Simulation summary

| Formula | Symmetry | System | Method | Remark | Width-normalised ballistic conductance for a chemical potential shift of -0.2 eV [G₀/nm] | Width-normalised ballistic conductance for a chemical potential shift of -0.1 eV [G₀/nm] | Width-normalised ballistic conductance for a chemical potential shift of +0.1 eV [G₀/nm] | Width-normalised ballistic conductance for a chemical potential shift of +0.2 eV [G₀/nm] |
|---|---|---|---|---|---|---|---|---|
| TaSi2 | P6_222, hexagonal | freestanding 1.61-nm-thick (10-10)-oriented thin film, 23 atomic layers, both faces Si-terminated and cut 0.66 Å above the next Si layer, 300 K, current along [0001] | PBEsol on rescaled r2SCAN geometries | not checked against measurements | 4.04 | 4.84 | 5.57 | 4.71 |